{"formula": "amorphous Si2N2O with surface densities of 1.7 NH2, 3.4 OH and 3.4 NH per nm²", "case": "surface O atom (bonded to H and Si, and to Hf of the adsorbate; donating an H bond to O; 1.3 Å below the adsorbate-free surface's top heavy atom) beside intact adsorbed Hf(OMe)4, surface concentration Γ = 0.85 nm⁻²", "xc": "r2SCAN+rVV10", "remark": "one small patch, and a learned potential made the glass; the surface is metastable, as it has a lower form", "r(O-H) [Å]": 1.00, "r(O-Si) [Å]": 1.68, "r(O_surf–Hf_ads) [Å]": 2.24, "d(H···O) of the donated H-bond [Å]": 1.53}
{"formula": "amorphous gallium-zinc oxide (1:1 Ga:Zn)", "case": "Zn atom (neighbours O at 1.97, 2.00 and 2.00 Å; H at 1.57 Å; nearest metal Ga at 2.70 Å; 1.57 Å from the defect) at an O vacancy holding one H (charge -1; as H on metal; the missing O was bonded to 1 Ga and 3 Zn; nearest metals Zn at 1.7 Å, Ga at 1.7 Å, Zn at 1.8 Å, Zn at 2.1 Å and Zn at 3.7 Å)", "xc": "r2SCAN", "remark": "not checked against measurements; a learned potential made the glass; it may ionize in a larger cell; metals trap two of the electrons; without the cell's charged background, about 0.2 eV higher per unit of positive charge; with the core hole its sign may differ", "initial-state chemical shift of the Zn 1s binding energy from its mean in the defect-free film [eV]": 0.44, "initial-state ΔBE(Zn 1s) vs. the same atom without the defect [eV]": 0.14}
{"formula": "In_2 on NH-terminated TiN(111), NH filling every site of the next N layer", "case": "most favorable adsorption geometry found, cluster unreacted with the surface", "xc": "PBEsol", "remark": "the same calculation in r2SCAN+rVV10 missed its lab check; an idealized termination", "binding energy per atom relative to isolated adatoms (positive = bound) [eV]": -0.11, "single-atom removal energy, referenced to an isolated adatom on the surface [eV]": -0.21, "per-atom atomization energy of the supported cluster, to free atoms and the bare surface [eV]": 1.99}
{"formula": "Ni at the coincidence interface of Ir(111) with O-terminated α-quartz SiO2(0001)", "case": "most stable interstitial site, one solute atom per 0.83 nm², matched at 13:4 surface cells, rotated by 13.9°, SiO2 strained by -0.4% and -0.4%", "xc": "r2SCAN", "remark": "not checked against measurements; an idealized interface, with no sites tried inside the SiO2; the partner has distorted; may depend strongly on the coverage", "solute binding energy relative to a substitutional site in bulk Ir, negative if bound [eV]": -1.31}
{"formula": "amorphous In-Ga-Zn oxide (In:Ga:Zn = 2:2:1)", "case": "metal with a share of the trapped electrons at interstitial H (charge -1; with two electrons trapped on metals)", "xc": "LAK ΔSCF on r2SCAN geometries", "remark": "not checked against measurements; a learned potential made the glass; without the cell's charged background, about 0.2 eV higher per unit of positive charge; some sites may ionize in a larger cell; some sites aren't minima in HSE06; some sites include a lasting rearrangement of the glass; most sites are probably less stable than at charge +1", "mean shift in In 3d core-electron binding energy (ΔCEBE) across 40 sites where the atom is indium, measured from that element's average in the defect-free film [eV]": -0.41, "min. ΔBE(In 3d) (40 In sites, vs. mean In BE of the defect-free film) [eV]": -0.94, "In 3d core-level binding energy shift relative to the In average in the defect-free film (maximum over 40 sites where the atom is In) [eV]": 0.05}
{"formula": "α-cristobalite SiO2(101) surface with 4.9 single silanol groups per nm²", "case": "band of the bend of CH bonded to two C and Hf (the 5th highest in wavenumber of 6 such; 4 modes per cell) at the reacting site before the step O-Hf(C5H5)2Cl* + H2O → O-Hf(C5H5)2(OH)* + HCl (earlier: HfCp2Cl2 binds at O-H and loses Cl as HCl), cell area 1.6 nm²", "xc": "rev-vdW-DF2", "remark": "not checked against measurements", "IIR per cell (E ⊥ surface) [km/mol]": 44}
{"formula": "amorphous indium-zinc oxide (1:1 In:Zn)", "case": "O atom (of a hydroxyl; neighbours Zn at 1.93 Å (which has 4 O), Zn at 1.94 Å (4 O); H at 0.980 Å; 0.98 Å from the defect) at interstitial H (charge -1; as a hydroxyl; nearest metals Zn at 2.5 Å, Zn at 2.6 Å, Zn at 2.7 Å, In at 2.9 Å and Zn at 3.2 Å)", "xc": "r2SCAN", "remark": "such values missed their lab check; a learned potential made the glass; it may ionize in a larger cell; metals trap two of the electrons, and in HSE06 such forms are almost never as stable as charge +1; the sign means little, as η is near 1", "¹⁷O quadrupolar coupling constant C_Q [MHz]": 6.20, "asymmetry parameter of the nuclear quadrupole interaction": 0.86}
{"formula": "gaseous BeS", "case": "name: beryllium monosulfide", "xc": "G0W0@ωB97X-D3(BJ)//ωB97X-D3(BJ)", "remark": "not checked against measurements", "binding energy of occupied level 2, counted from the highest, with levels of like energy grouped [eV]": 11.0, "binding energy of occupied level 3, counted from the highest, with levels of like energy grouped [eV]": 19.9}
{"formula": "GeSe2 (amorphous)", "case": "reaction Se-Se + HCl → Se-Cl + H-Se of one molecule with one Se-Se bond, at one 2.4 Å bond picked for a low transition state, with the attacked Se bonded to 1 Ge and 1 Se, and the leaving Se to 1 Ge and 1 Se at an angle of 94° to the bond, before the molecule comes", "xc": "r2SCAN+rVV10", "remark": "a learned potential made the glass", "Bader charge on the attacked Se atom [e]": -0.17, "q_Bader(leaving Se) [e]": -0.29}
{"formula": "monoclinic ZrO2", "sg": "P2_1/c", "case": "C_O-Ga_Zr pair, charge -3, on the O site with 4 Zr at 2.15 to 2.27 Å, atom: Ga with 3 O at 1.90 to 2.06 Å and 1 C at 1.95 Å, part of the defect", "xc": "PBEsol ΔSCF on r2SCAN geometries", "remark": "such values missed their lab check, which had only other elements", "Ga 2p BE shift referenced to the gallium-on-zirconium defect with charge -1 [eV]": -1.01}
{"formula": "gas-phase dissociative ionization e⁻ + TeMe(NEt2) → TeMe⁺ + NEt2 + 2 e⁻", "xc": "B2GP-PLYP-D3(BJ)//ωB97X-D3(BJ)", "remark": "not checked against measurements", "thermochemical threshold at 0 K [eV]": 9.99}
{"formula": "P-4m2 phase of GaAlAs2 with carbon substituted for 3.12% of its aluminum atoms (3.4×10²⁰ dopants per cm³)", "case": "non-SOC calculation, ordered alloy host at its undoped r2SCAN lattice constants, periodic neutral impurity array", "xc": "r2SCAN", "remark": "not checked against measurements", "calculated in-gap impurity band centroid above the valence band edge [eV]": 1.15, "calculated onset of the in-gap impurity band (VBM set to zero) [eV]": 0.74, "calculated energy above the VBM of the top of the impurity band in the bandgap [eV]": 1.26, "degree of filling of the impurity band in the forbidden gap [%]": 50, "C character of the in-gap impurity band [%]": 20, "in-gap IB weight on the NN atoms of C [%]": 35}